## rhombohedral Na6Cd2O8 in R3m, #160
HSE results
calculated band gap: 1.34 eV

## triclinic lithium niobium oxide Li4NbO5 in P-1, #2
r²SCAN results
formation energy: -2.32 eV/atom

## ilmenite-type zinc metagermanate in R-3, #148
r²SCAN results
net magnetic moment: 0.00 μB/atom

## tetragonal yttrium cobalt silicide YCo4Si2(100) surface in P42/mnm, #136
r²SCAN results
work function: 2.91 eV

## SnGeO in R-3m
r2SCAN+rVV10 results
net magnetic moment: 0.00 μB/atom

## trigonal lanthanum chromium boride LaCr2B3 in P-3m1, #164
r²SCAN results
density: 5.37 g/cm³
cohesive energy: 5.25 eV/atom

## tetragonal trimanganese tetroxide (Mn3O4) in I41/amd, #141
r2SCAN+U, by a search for non-collinear orders results
net moment with spins free to turn: 0.00 μB per formula unit

## hexagonal beryllium scandium nitride Be3ScN3 in P63/mmc, #194
LAK results
density: 3.29 g/cm³

## Be13Si2P6 in I-43m
r²SCAN results
net magnetic moment: 0.00 μB/atom

## BiAuO(SO4) in P21/c
r2SCAN+rVV10 results
formation energy: -1.20 eV/atom

## Mg4SnB2 in C2/m
r²SCAN results
density: 3.28 g/cm³
energy above competing phases: 96 meV/atom
cohesive energy: 3.31 eV/atom
states at Fermi level: 0.30 per eV per atom

## perovskite BaZrS3 in Pnma, (101) surface
r2SCAN+rVV10 results
remark: may be polar
surface energy: 0.75 J/m2

## tetragonal gallium aluminum tantalum oxide GaAlTa2O8 in I-4, #82
r²SCAN results
volume: 9.8 Å³/atom

## rhombohedral scandium niobium sulfide Sc4NbS8(01-15) surface in R-3m, #166
r²SCAN results
work function: 5.09 eV

## tetragonal intermetallic Ti5CrIn2 in I4/mcm, #140
r²SCAN results
formation energy: -0.08 eV/atom

## orthorhombic Nb5B2N2(101) surface in Cmmm, #65
r²SCAN results
surface energy: 2.18 J/m2

## orthorhombic zinc platinum oxide ZnPt3O4(011) surface in Cmmm, #65
r²SCAN results
surface energy: 1.46 J/m2

## monoclinic sodium copper oxide Na4CuO3 in Cm, #8, start: HSE06
spin-polarised G0W0@HSE06 (with r2SCAN+U's spin-orbit coupling added) results
band gap by G0W0 from HSE06 with spin-orbit coupling: 4.10 eV
splitting of the conduction edge between the spins by G0W0 from HSE06 with spin-orbit coupling: 0.00 eV
margin from the conduction edge up to the lowest empty d level by G0W0 from HSE06 with spin-orbit coupling: 0.07 eV

## triclinic niobium monofluoride (NbF) in P1, #1
r²SCAN results
calculated band gap: 0.00 eV

## rhombohedral intermetallic Ta6Pt in R-3m, #166
r²SCAN results
net magnetic moment: 0.00 μB/atom

## Ti6Cr6Ge3SiSb2 in P-6
r²SCAN results
formation energy: -0.41 eV/atom

## cubic tellurium(VI) oxide (TeO3) in Im-3, #204
r²SCAN results
net magnetic moment: 0.00 μB/atom

## tetragonal barium copper oxide BaCu2O4 in P4/mnc, #128, without spin polarization
r²SCAN results
density: 4.94 g/cm³
cohesive energy: 4.42 eV/atom

## monoclinic copper magnesium cobalt oxide CuMgCoO3 in P21/m, #11
r2SCAN+U results
formation energy: -1.69 eV/atom